First-principles data

Crystal; Case; Functional; Remark; Result
(101) surface of α-cristobalite SiO2 with a single-silanol density of 4.9 nm⁻²; "N atom (in H2HfI2N; bonded to 2 H and Hf; accepting an H bond from O) of the adsorbed product of the step O-HfI3* + NH3 → O-HfI2(NH2)* + HI (earlier: HfI4 binds at O-H and loses I as HI), coverage 0.61 per nm²"; HSE06 ΔSCF on r2SCAN+rVV10 geometries; "its lab check passed, but had no case like this; the product may have lower forms"; core-level N 1s binding energy (from the vacuum level of the adsorbate-free surface, calibrated to one measured line) 403.89 eV
NH2/NH-terminated a-Si3N4 (4.3 NH2 nm⁻², 4.3 NH nm⁻²); N atom (bonded to 2 C and Hf, and to Si of the surface) of intact adsorbed Hf(NMe2)4, coverage 0.86 per nm²; PBEsol ΔSCF on r2SCAN+rVV10 geometries; "its lab check passed, but had no case like this; one small patch, and a learned potential made the glass; the surface is metastable, as it has a lower form; a bond of the surface opens"; "core-level N 1s binding energy (from the vacuum level of the adsorbate-free surface, calibrated to one measured line) 403.64 eV; core-level N 1s binding-energy shift (relative to the substrate's own line) 2.47 eV"